Computed values

Compound & Space group & System & Functional & Result \\
\hline
defect chalcopyrite mercury gallium selenide & - & - & GGA-PBEsol & volume per atom 25.5 Å³ per atom \\
Sn4SSe3 & Cmmm, orthorhombic & - & GGA-PBEsol & formation energy from the elements -0.44 eV atom⁻¹ \\
TaNbCN & P-1 & - & SevenNet-l3i5 (machine-learned potential) & volume per atom 11.2 Å³ per atom \\
Mn4PAs3 & Pm, monoclinic & +1.2% strain applied along the [001] axis & r²SCAN & near-Fermi-level density of states (DOS, window half-width ≈ 0.2 eV) 0.521 states/eV per atom; spin polarisation near the Fermi level -10.11 %; largest local spin magnetic moment μ_spin 2.333 Bohr magnetons \\